Computed values

When trigonal Sn3N4 (space group P31c, No. 159) is calculated with PBEsol, the electron effective mass is 0.09 m_e.
We ran PBEsol on rhombohedral Mg2InGa3O8 (space group R-3m, No. 166) ((0001) biaxial strain, ε = +1.6%) (remark: doubtful) and found that its hole mass (harmonic mean over directions) is 1.547 m_e.